DFT results

r2SCAN molecular dynamics gives one impact of a neutral 25 eV Ar atom on clean Si(100) (p(2×2), buckled dimers) (incident at 55° from the normal, on a line that passes 0.80 Å from Si at the top and 1.31 Å from Si 1.4 Å below the top, slab at 0 K) (remark: one trajectory, not a mean) a maximum depth d_max of Ar below the topmost host atom (negative above it) of -1.01 Å, a smallest projectile–Si internuclear distance during the collision of 1.63 Å and a largest recoil energy imparted to any one silicon atom of the target of 9.98 eV.
r2SCAN molecular dynamics gives one impact of a neutral 25 eV Ar atom on reconstructed F-terminated a-Al2O3 surface (θ = 0°, impact point 0.1 Å from the uppermost Al atom, impact parameter 0.84 Å to an F at +1.3 Å and 0.10 Å to an Al at 0 Å relative to the top, T_s = 0 K) (remark: one trajectory, not a mean; a learned potential made the glass) a maximum depth d_max of Ar below the topmost host atom (negative above it) of -1.19 Å, a smallest projectile–Al internuclear distance during the collision of 1.79 Å, a smallest projectile–F internuclear distance during the collision of 1.65 Å, a smallest projectile–O internuclear distance during the collision of 2.06 Å, a largest recoil energy imparted to any one aluminum atom of the target of 3.23 eV and a largest recoil energy imparted to any one oxygen atom of the target of 1.77 eV.
r2SCAN molecular dynamics predicts that one impact of a neutral 15 eV Ar atom on Mo(110) with 0.5 ML O in threefold hollows, (2×1) (polar angle 0°, aim 0.1 Å from highest Mo, trajectory clearing an O at 1.1 Å above the top by 1.77 Å and an O at 1.1 Å above the top by 1.78 Å, T_slab = 0 K) (remark: one trajectory, not a mean) has a maximum depth d_max of Ar below the topmost host atom (negative above it) of -1.61 Å, a smallest projectile–Mo internuclear distance during the collision of 1.74 Å, a smallest projectile–O internuclear distance during the collision of 2.13 Å, a largest recoil energy imparted to any one molybdenum atom of the target of 5.55 eV and a largest recoil energy imparted to any one oxygen atom of the target of 1.14 eV.